DFT results

| crystal | symmetry | case | theory | remark | ⁴⁷Ti Fermi contact term a_iso [MHz] |
|---|---|---|---|---|---|
| rutile TiO2 | P42/mnm, tetragonal | fluorine on the oxygen site (F_O), charge 0, spin 1/2, about Cs symmetry, nucleus: Ti with 6 O at 1.91 to 2.03 Å, 3.54 Å from the atom with the most spin | DD-PBE0 on HSE06 geometries | hardly checked against measurements for such a metal; much of the isotropic part may be the PAW potential's error; the orbital term is left out, and may be large | -3.21 |